With DFT-PBEsol, we obtain for ScCo2C in P6222 (-1.2% uniaxial strain along [1-100]) a cell volume per atom of 11.1 Å3/atom.
Calculations on BaCu2FeS4 in I-42m with SevenNet-0 (machine-learned potential) yield a lowest zone-centre optic mode frequency (negative when imaginary) of 52.36 1/cm.
With PET-MAD-S 1.6 (machine-learned potential), we obtain for Zr₇C₃N₄ in R3̄m (-0.5% axial strain in the [112̄0] direction) a cell volume per atom of 12.6 Å3/atom.
Calculations on LiAgAlInS4 in I-4 with DFT-PBEsol yield a calculated minimum direct energy gap of 1.823 eV.
Calculations on Pt4Te in P-421c (on the lattice of Pt4Se) with DFT-HSE06 yield a calculated Eg of 0.00 eV.
Calculations on Hg₄CdSeTe₄ in Imm2 (biaxially strained by -2% in the (001) plane) with MACE-MPA-0 (machine-learned potential) yield a cell volume per atom of 35.1 Å3/atom.
With DFT-PBEsol, we obtain for PdIr₃ in Pmmn a cell volume per atom of 14.2 Å3/atom.
Calculations on Co₆MoTi in P6̄m2 with DFT-PBEsol yield a ΔHf of -0.21 eV per atom.
With PET-OMAD-S (machine-learned potential), we obtain for MgZnSe₂ in Cm (atomic ordering with Pm symmetry) a cell volume per atom of 24.2 Å3/atom.
With SevenNet-l3i5 (machine-learned potential), we obtain for CdNi₂Sc in Fm3̄m a bulk modulus of 124 GPa.
With DFT (LDA), we obtain for GeHF₃ in P6₃ (pressure: 8 GPa) a cell volume per atom of 9.4 Å3/atom.
With DFT (LDA), we obtain for hexagonal WO₃ in P6/mmm (biaxially strained by +2% in the (112̄0) plane) an average electron effective mass of 0.23 m_e. In the lab, unstrained WO3 (P21/c) shows an electron mass of 0.9 m_e (298 K, approximate value).
With DFT-HSE06, we obtain for TiBi₂CaO₆ in R3 a calculated minimum direct energy gap of 4.254 eV and a harmonic average of the effective mass of holes over crystal directions of 2.669 m_e.
With DFT-HSE06, we obtain for GaTl₂Cs₃O₆ in C2/m ((010) plane strained biaxially by +1.5%, remaining dimensions unchanged) a calculated minimum direct energy gap of 2.419 eV, a strain energy per atom of 3.847 meV/atom and an average in-plane normal stress (+ tensile, − compressive) of 2.564 GPa.
With DFT-PBEsol, we obtain for Au₇Al in P2/m a cell volume per atom of 16.7 Å3/atom.
Calculations on Pt₄SiGe₃ in Pm with MACE-MPA-0 (machine-learned potential) yield a cell volume per atom of 16.4 Å3/atom.